{"compound": "amorphous InGaZnO4", "system": "O atom (bonded to 2 In and 2 Ga; to 1 In and 2 Ga without the defect; 3.78 Å from the defect) at an O vacancy (charge +2; the missing O was bonded to 1 In, 1 Ga and 1 Zn; nearest metals In at 2.2 Å, Ga at 2.4 Å, Zn at 2.7 Å, Zn at 2.8 Å and In at 3.2 Å)", "method": "LAK on r2SCAN geometries", "remark": "such values missed their lab check; a learned potential made the glass", "C_Q(¹⁷O) [MHz]": -2.48}